We ran PET-MAD-S 1.6 (machine-learned potential) on SrHgBi [P63mc] (remark: doubtful: it relaxed to a cell whose proportions differ from the given one's by over 8%) and found that its c11 is 44.47 GPa, its c12 is 57.18 GPa, its c13 is 16.85 GPa, its c33 is 37.55 GPa, its c44 is 13.13 GPa and its highest phonon frequency at q = 0 for the cell used in the calculation is 107.9 cm^-1. When TlInSb4 [P6/mmm] (1 + 1 superlattice) is calculated with PET-MAD-S 1.6 (machine-learned potential), the c11 is 27.72 GPa, the c12 is 37.39 GPa, the c13 is 12.47 GPa, the c33 is 24.86 GPa and the c44 is 5.36 GPa. We ran GFN1-xTB (tight binding) on rock-salt InAs [Fm-3m] and found that its c11 is 296.5 GPa, its c12 is -8.13 GPa and its c44 is -6.22 GPa. We ran DFT-r2SCAN on MnFeAl4 [P4/mmm] (remark: doubtful) and found that its c11 is 83.12 GPa, its c12 is 91.38 GPa, its c13 is 86.82 GPa, its c33 is 175.0 GPa and its c44 is 165.0 GPa.